Simulation summary

Within r2SCAN+rVV10, triclinic C₄H₅O₃F₃ (No. 2) is found to have a stiffness coefficient c24 of 1.1 GPa, a stiffness coefficient c25 of -0.5 GPa, a stiffness coefficient c26 of -1.7 GPa, a stiffness coefficient c34 of -1.3 GPa, a stiffness coefficient c35 of 1.1 GPa and a stiffness coefficient c36 of -0.6 GPa.
rhombohedral ZrNiAl₂ (No. 166) was studied in DFT (r2SCAN), where its volume-normalised absorption cross-section of a small spherical particle in water over 400–700 nm equals 13 μm²/μm³ and its volume-normalised absorption cross-section of a small spherical particle in water over 700–1350 nm equals 6.1 μm²/μm³.
rhombohedral RbNdSe₂ (No. 166) was studied in r2SCAN+rVV10, where its average volume of rubidium atoms by Bader partitioning equals 28.6 Å^3, its average volume of neodymium atoms by Bader partitioning equals 20.2 Å^3 and its average volume of selenium atoms by Bader partitioning equals 40.0 Å^3.
TaW3 (P4/mmm) was studied in DFT (r2SCAN), where its free-carrier plasma frequency equals 6.64 eV, its square root of the mean-square Fermi velocity equals 9.10 ×10⁵ m/s, its ρ0λ product equals 11.1 ×10⁻¹⁶ Ω m², its lowest free-carrier plasma energy equals 6.54 eV, its ωp,max equals 6.81 eV and its figure of merit ρλ along the optimal transport axis equals 10.6 ×10⁻¹⁶ Ω m².
Within DFT (r2SCAN), HfRu2IrB (P4/mmm) is found to have a Fermi-level density of states g(EF) in the presence of SOC of 0.26 per eV per atom and a spin-orbit-corrected cohesive energy E_coh of 6.81 eV/atom.
Within DFT (r2SCAN), La4ScMg3 (P4/mmm) is found to have a PDOS(EF) of lanthanum 5d orbitals per eV per atom of La of 1.36, a PDOS(EF) of lanthanum 4f orbitals per eV per atom of La of 0.12 and a PDOS(EF) of scandium 3d orbitals per eV per atom of Sc of 1.33.
Within r2SCAN+rVV10, triclinic C₁₃H₁₆N₂O₃ (No. 2) is found to have an E(VB) − E(VB−1) of 0.18 eV.
Within DFT (r2SCAN), cubic BiCoSe (No. 198) is found to have an average volume per atom of 19 Å³/atom.